Calculated properties

We ran r2SCAN on a Sb-for-Ge substitution (Sb_{Ge}) in orthorhombic Ba4 Ge1 P1 (Fddd) (1 out of 4) and found that its ΔE_sub is -1.4 eV.
We ran LDA on a 2D sheet of trigonal Ge2 Te3 (P-31m) (4 ML) and found that its density of electronic states g(E) within roughly 0.2 eV on either side of the Fermi level is 0.407 states/eV per atom.
We ran v2-sregTM on the (110) tetragonal Fe5 Ti4 Zr1 surface (P4/mmm) (film 8.4 angstroms in thickness) and found that its density of electronic states g(E) within roughly 0.2 eV on either side of the Fermi level is 0.885 states/eV per atom.
When a vanadium-for-Pt substitution in cubic Cu3 Pt1 (Pm-3m) (1 out of 8) is calculated with r2SCAN, the density of electronic states g(E) within roughly 0.4 eV on either side of the Fermi level is 0.452 states/eV per atom, the DOS spin polarization near EF is 10.78 % and the largest on-site spin moment is 2.199 Bohr magnetons.
We ran vdW-DF-C09 on an Au-for-Cd substitution (Au_{Cd}) (site 2 of 3) in rhombohedral Cd3 In1 O6 Sc1 (R3m) (1 out of 12) (remark: doubtful: it includes the strain energy of another functional's geometry) and found that its ΔE_sub is 3.7 eV.
When a S-for-N substitution (S_{N}) (next to 1 Nb, 1 Ta and 4 Ti) in tetragonal N4 Nb1 Ta1 Ti2 (I4/mmm) (1 out of 20) is calculated with PET-MAD-S 1.6 (machine-learned potential), the ΔE_sub is 1.9 eV.
We ran PBEsol+DMFT on Hf3Zr2V3N8 (R3m) and found that its maximum dynamically screened moment of a d shell in the paramagnetic state is 1.916 Bohr magnetons and its maximum instantaneous local moment of a d shell is 2.417 Bohr magnetons.
When a neutral N interstitial in Zr6CO (R32) (32-atom cell, from the pure elements) is calculated with PBEsol, the E_form is -3.8 eV.
When a Mn-for-vanadium substitution (Mn_{V}) in rhombohedral Al1 In2 O6 V1 (R3) (1 out of 4) is calculated with r2SCAN, the net spin magnetisation per cell is 10 Bohr magnetons and the largest on-site spin moment is 4.057 Bohr magnetons.
When tetragonal Ag1 Mg3 Sr4 (P4/mmm) is calculated with PBEsol, the lowest optical-branch frequency at the BZ center (negative for an imaginary mode) is 45.52 cm⁻¹.
When a Ca-for-Pt substitution (Ca_{Pt}) in tetragonal Al1 Cu1 Pt2 (P4/mmm) (1 out of 16) is calculated with HSE06, the density of electronic states g(E) within roughly 0.4 eV on either side of the Fermi level is 0.196 states/eV per atom.
When the (100) tetragonal Cd4 Se5 Sn1 surface (I4/mmm) (film 8.1 angstroms in thickness) is calculated with r2SCAN, the electron affinity is 4.0 eV.
When a (0001) film of Fe2Al (about 10 Å thick ({111} on the underlying cubic axes)) is calculated with HSE06, the calculated E_gap is 0.0 eV.
When the (100) orthorhombic Ag1 Cs3 F4 surface (Immm) (film 10.1 angstroms in thickness) is calculated with WC (remark: doubtful: it includes the strain energy of another functional's geometry), the specific surface energy is 0.3 J/m^2.
We ran LDA on Ni2AuZn (Pmmn) (remark: doubtful: it includes the strain energy of another functional's geometry) and found that its formation energy is -0.1 eV per atom.
When a La-for-Sc substitution (La_{Sc}) in pyrochlore Sc2Si2O7 (1 out of 8) is calculated with PET-OMat-S (machine-learned potential), the ΔE_sub is 1.2 eV.